{"compound": "GeAsSe", "space_group": "Pnna", "system": "Bᵢ defect", "method": "r²SCAN+rVV10", "remark": "the spin is unsure; a lower state may be missing", "on-site magnetic moment of B in the -2 charge state, integrated over the PAW sphere [Bohr magnetons]": 0.00}